When Zn substituting for Pd (next to 11 Ag and 1 Pd) in Pd3Ag13 (Amm2) (1 in 6) is calculated with PBEsol, the DOS near EF (about ±0.4 eV) is 0.275 states/eV per atom. When a neutral Si vacancy (8-fold site) in Sr3Si5 (strontium silicide) (P31m) (48-atom supercell, Si-rich conditions) is calculated with PBEsol, the E_form is 0.9 eV. We ran HSE06 on a Ti atom occupying a Rh lattice site in AcRhH6 (actinium rhodium hydride) (R-3m) (1 of 4 replaced) and found that its calculated energy separation between the highest filled and lowest empty states is 1.780 eV, its total spin moment ms of the cell is 1 μ_B and its largest single-site spin moment (m_max) is 0.565 μ_B. When La3ScAs4Te4 (Pm) is calculated with WC (remark: doubtful: it includes the strain energy of another functional's geometry), the energy relative to the composition-weighted average of ScAsTe and LaAsTe in their Pnma forms is 19.62 meV/atom.